Computed values

trigonal Fe<sub>2</sub>SrBa<sub>3</sub>Se<sub>9</sub> in P3m1, no. 156, at 3 GPa
functional: WC
remark: not the ground state
density of electronic states g(E) within roughly 0.4 eV on either side of the Fermi level: 0.741 states/eV per atom
DOS spin polarization near E<sub>F</sub>: 0.21 %
largest on-site spin moment: 2.713 μB

tetragonal SnTi<sub>5</sub>Si<sub>2</sub> in I4/mcm, no. 140
functional: r²SCAN
density of electronic states g(E) within roughly 0.4 eV on either side of the Fermi level: 1.100 states/eV per atom

tetragonal Al<sub>5</sub>Ni<sub>2</sub>PtCo<sub>2</sub> in I4mm, no. 107
functional: r²SCAN
density of electronic states g(E) within roughly 0.4 eV on either side of the Fermi level: 0.317 states/eV per atom
DOS spin polarization near E<sub>F</sub>: 5.83 %
largest on-site spin moment: 1.015 μB
energy measured from that of the P4mm ordering with an unlike-pair fraction of 9%: -11.77 meV atom⁻¹

rhombohedral InSr<sub>8</sub>N<sub>4</sub> in R-3m, no. 166
functional: DFT-LDA
remark: doubtful: the average over energy may be far from the value at the Fermi level itself, and can even change the other way
density of electronic states g(E) within roughly 0.4 eV on either side of the Fermi level: 0.446 states/eV per atom

Fe4CoNi15 in P4/mmm, -3% uniaxial strain along [110], other dimensions held
functional: r²SCAN
density of electronic states g(E) within roughly 0.4 eV on either side of the Fermi level: 0.703 states/eV per atom
DOS spin polarization near E<sub>F</sub>: -60.11 %
largest on-site spin moment: 3.170 μB
strain-induced change in total energy: 13.34 meV atom⁻¹
uniaxial tensile stress (negative in compression): -13.59 GPa

Hf3Pd4Si4 in Immm
functional: GGA-PBEsol
density of electronic states g(E) within roughly 0.4 eV on either side of the Fermi level: 0.332 states/eV per atom

cubic HgAgCr<sub>4</sub>Se<sub>8</sub> in F-43m, no. 216
functional: optPBE-vdW
density of electronic states g(E) within roughly 0.4 eV on either side of the Fermi level: 0.349 states/eV per atom
DOS spin polarization near E<sub>F</sub>: 66.84 %
largest on-site spin moment: 2.937 μB

trigonal Al<sub>3</sub>B<sub>3</sub>Sb<sub>4</sub>As<sub>2</sub> in P3m1, no. 156
functional: MS2
density of electronic states g(E) within roughly 0.4 eV on either side of the Fermi level: 0.085 states/eV per atom

monoclinic MnGeSe<sub>4</sub> in P2/m, no. 10, spins alternating (100) planes
functional: r²SCAN+rVV10
density of electronic states g(E) within roughly 0.4 eV on either side of the Fermi level: 0.289 states/eV per atom
largest on-site spin moment: 3.166 μB

trigonal Co<sub>2</sub>IrZr<sub>3</sub> in P-3m1, no. 164, on the lattice of Ti3IrCo2
functional: GGA-PBEsol
density of electronic states g(E) within roughly 0.4 eV on either side of the Fermi level: 0.838 states/eV per atom
DOS spin polarization near E<sub>F</sub>: -0.36 %
largest on-site spin moment: 0.523 μB

FeNi3 in P4/mmm
functional: PBEsol+SOC
remark: not the ground state
density of electronic states g(E) within roughly 0.4 eV on either side of the Fermi level: 1.331 states/eV per atom
largest on-site spin moment: 2.847 μB
maximum on-site orbital magnetic moment (absolute value): 0.062 μB
observed: FeNi3 (phase not stated): ordered moment = 2.91 μB (for Fe)

tetragonal PtCo<sub>4</sub>V<sub>2</sub>GeSi<sub>4</sub> in I4mm, no. 107
functional: r²SCAN
density of electronic states g(E) within roughly 0.4 eV on either side of the Fermi level: 0.407 states/eV per atom
DOS spin polarization near E<sub>F</sub>: 24.28 %
largest on-site spin moment: 0.744 μB

orthorhombic V<sub>2</sub>Hf<sub>4</sub>Ge<sub>5</sub> in Ibam, no. 72
functional: r²SCAN
density of electronic states g(E) within roughly 0.4 eV on either side of the Fermi level: 0.481 states/eV per atom

Ga4SnSe8 in R3m
functional: GGA-PBEsol
density of electronic states g(E) within roughly 0.4 eV on either side of the Fermi level: 0.293 states/eV per atom

monoclinic Bi<sub>2</sub>NbTaP<sub>2</sub> in Pm, no. 6
functional: optB86b-vdW
density of electronic states g(E) within roughly 0.4 eV on either side of the Fermi level: 0.496 states/eV per atom

orthorhombic Bi<sub>4</sub>Cd<sub>4</sub>Sr<sub>3</sub>BaS<sub>2</sub> in Amm2, no. 38, at 6 GPa
functional: GGA-PBEsol
remark: doubtful
density of electronic states g(E) within roughly 0.4 eV on either side of the Fermi level: 0.279 states/eV per atom

In4Sn4Bi3Sb in P-43m, at 1.5 GPa
functional: GGA-PBEsol
remark: doubtful
density of electronic states g(E) within roughly 0.4 eV on either side of the Fermi level: 0.317 states/eV per atom

Cu2ZrTe3 in P21/m
functional: rVV10
density of electronic states g(E) within roughly 0.4 eV on either side of the Fermi level: 0.182 states/eV per atom

trigonal HfSc<sub>2</sub>Sr<sub>3</sub>O<sub>9</sub> in P-3m1, no. 164
functional: r²SCAN
density of electronic states g(E) within roughly 0.4 eV on either side of the Fermi level: 0.710 states/eV per atom

AuAgSn4 in Imma
functional: GGA-PBEsol
density of electronic states g(E) within roughly 0.4 eV on either side of the Fermi level: 0.431 states/eV per atom

orthorhombic LuSe<sub>2</sub> in Pmmn, no. 59, -1.5% uniaxial strain along [100]
functional: BEEF-vdW
density of electronic states g(E) within roughly 0.4 eV on either side of the Fermi level: 0.157 states/eV per atom

TiRu4Al3 in P4/mmm
functional: BEEF-vdW
remark: doubtful: the average over energy may be far from the value at the Fermi level itself, and can even change the other way
density of electronic states g(E) within roughly 0.4 eV on either side of the Fermi level: 0.732 states/eV per atom

tetragonal Co<sub>3</sub>P (tricobalt phosphide) in I-4, no. 82, on the lattice of Mn3P
functional: HSE
density of electronic states g(E) within roughly 0.4 eV on either side of the Fermi level: 0.223 states/eV per atom
DOS spin polarization near E<sub>F</sub>: -6.58 %
largest on-site spin moment: 1.956 μB

trigonal RhIrBaO<sub>6</sub> in P312, no. 149
functional: r²SCAN
density of electronic states g(E) within roughly 0.4 eV on either side of the Fermi level: 0.553 states/eV per atom

Mn3CoPtNi7 in Pmm2
functional: HSE
density of electronic states g(E) within roughly 0.4 eV on either side of the Fermi level: 0.363 states/eV per atom
DOS spin polarization near E<sub>F</sub>: -37.49 %
largest on-site spin moment: 4.027 μB

rhombohedral SnZr<sub>3</sub>TaO<sub>10</sub> in R3m, no. 160
functional: GGA-PBEsol
density of electronic states g(E) within roughly 0.4 eV on either side of the Fermi level: 0.137 states/eV per atom

CrRh2Pb in I4/mmm, +2% biaxial strain in the (001) plane, other dimensions held
functional: GGA-PBEsol
density of electronic states g(E) within roughly 0.4 eV on either side of the Fermi level: 0.653 states/eV per atom
largest on-site spin moment: 2.914 μB
strain-induced change in total energy: 13.69 meV atom⁻¹
average in-plane normal stress (+ tensile, − compressive): 6.776 GPa

cubic ReU<sub>3</sub>O<sub>12</sub> in Im-3m, no. 229
functional: GGA-PBEsol
remark: doubtful
density of electronic states g(E) within roughly 0.4 eV on either side of the Fermi level: 0.790 states/eV per atom
DOS spin polarization near E<sub>F</sub>: 12.52 %

NbMoWPt2Si6 in P1
functional: r²SCAN+SOC
remark: doubtful: the average over energy may be far from the value at the Fermi level itself, and can even change the other way
density of electronic states g(E) within roughly 0.4 eV on either side of the Fermi level: 0.433 states/eV per atom

hexagonal RuTi<sub>6</sub>TeSe in P-62m, no. 189
functional: HSE
density of electronic states g(E) within roughly 0.4 eV on either side of the Fermi level: 0.554 states/eV per atom

orthorhombic CoV<sub>11</sub> in Immm, no. 71, +2.4% uniaxial strain along [001]
functional: TM
density of electronic states g(E) within roughly 0.4 eV on either side of the Fermi level: 1.307 states/eV per atom

tetragonal Nb<sub>4</sub>BaO<sub>6</sub> in P4/mmm, no. 123
functional: HSE
density of electronic states g(E) within roughly 0.4 eV on either side of the Fermi level: 0.153 states/eV per atom